Crystal; Symmetry; Functional; Remark; E_f [eV per atom]
Mo3VS8; P-6m2; PBE+D3(BJ); -; -1.01
ZnIn2P2Br2; R3m; r2SCAN meta-GGA; doubtful: it includes the strain energy of another functional's geometry; -0.39